DFT results

| Compound | Space group | Method | Arithmetic mean of the Voigt and Reuss shear moduli [GPa] | VRH Young's modulus [GPa] | Elastic constant C11 [GPa] | Elastic constant C12 [GPa] | Elastic constant C13 [GPa] | Elastic constant C33 [GPa] |
|---|---|---|---|---|---|---|---|---|
| trigonal Nb2Ru3Cu3 | P-3m1, no. 164 | PET-OMat-S (machine-learned potential) | 72.09 | 191.6 | 296.6 | 151.3 | 120.5 | 303.6 |